| Formula | Space group | Case | Functional | Result |
|---|---|---|---|---|
| TaCrN | P31m | (10-10) surface, 4.4 Å film | GGA-PBEsol | D(E) averaged from about 0.2 eV below to about 0.2 eV above E_F 0.769 states/eV per atom; spin polarization P close to the Fermi level 6.35 %; maximum site-projected spin moment 1.194 μ_B |
| Zr3C2 (11-20) surface | R-3m | 8.3 Å thin film | r²SCAN+SOC | D(E) averaged from about 0.2 eV below to about 0.2 eV above E_F 0.564 states/eV per atom |